{"formula": "Ta2NbFe9", "sg": "R-3m, rhombohedral", "xc": "r2SCAN", "density of states at the Fermi level with spin-orbit coupling [per eV per atom]": 0.71, "spin-orbit-corrected cohesive energy E_coh [eV atom⁻¹]": 5.20}
{"formula": "CaAgSnTe3", "sg": "P21/m, monoclinic", "xc": "r2SCAN+rVV10", "theoretical E_gap [eV]": 0.0}
{"formula": "C2H2N6", "sg": "P21/c, monoclinic", "xc": "r2SCAN+rVV10", "m_e* (DOS) [m_e]": 7.0, "effective conduction band density of states (300 K) [per cm³]": 4.7e+20, "ΔE to next CB [eV]": 0.00, "valence-band hole effective mass [m_e]": 2.9, "valence band DOS mass [m_e]": 7.1, "valence band effective density of states N_v at 300 K [per cm³]": 4.7e+20}
{"formula": "TmRhSn", "sg": "P-62m, hexagonal", "xc": "r2SCAN", "remark": "metallic, and in good metals electrons carry most of the heat", "Pugh's ratio B/G": 2.54, "longitudinal sound velocity [km s⁻¹]": 4.17, "transverse speed of sound [km s⁻¹]": 2.12, "average acoustic velocity [km s⁻¹]": 2.37, "T_D [K]": 259, "amorphous limit of the lattice thermal conductivity [W m-1 K-1]": 0.63}
{"formula": "C5H3N3OS", "sg": "C2/c, monoclinic", "xc": "r2SCAN+rVV10", "electric field gradient (EFG) V_zz at oxygen nuclei [×10²¹ V/m²]": -14.5, "EFG asymmetry (O)": 0.10, "absolute value of the nuclear quadrupole coupling constant of oxygen [MHz]": 8.95, "frequency of the uppermost O NQR line [MHz]": 2.68, "electric field gradient (EFG) V_zz at sulfur nuclei [×10²¹ V/m²]": 16.0, "EFG asymmetry (S)": 0.41}
{"formula": "Mn2S3", "sg": "R-3, rhombohedral", "xc": "r2SCAN", "N_3d(E_F) of Mn in states/(eV·Mn atom)": 0.34, "N_3p(E_F) of S in states/(eV·S atom)": 0.23}
{"formula": "PaPtBe", "sg": "P63/mmc, hexagonal", "xc": "r2SCAN", "volume [Å³/atom]": 18}
{"formula": "NaAg2Br4", "sg": "Imma, orthorhombic", "xc": "r2SCAN+rVV10", "formation energy from the elements [eV atom⁻¹]": -0.8}
{"formula": "YMn6Ga2Sn4", "sg": "P6/mmm, hexagonal", "xc": "r2SCAN", "L* (CIELAB colour)": 80, "CIELAB a*": 0.00, "b*": 7, "CIELAB chroma C*": 7}
{"formula": "C13H12CrO5", "sg": "P-1", "xc": "r2SCAN+rVV10", "Cr 3d PDOS per atom integrated over occupied states": 5.3, "occupied Cr 3d band center relative to the valence band maximum [eV]": -1.32, "H 1s PDOS per atom integrated over occupied states": 0.7, "occupied H 1s band center relative to the valence band maximum [eV]": -6.21, "C 2p PDOS per atom integrated over occupied states": 2.7, "occupied C 2p band center relative to the valence band maximum [eV]": -5.72}
{"formula": "RaCu2O4", "sg": "I41/a, tetragonal", "xc": "r2SCAN", "average Bader charge of Ra [e]": 1.66, "average Bader charge of Cu [e]": 1.25, "average Bader charge of O [e]": -1.04}
{"formula": "Y6CoTe5", "sg": "C2/m", "xc": "r2SCAN+rVV10", "magnetization M [μ_B/atom]": 0.0}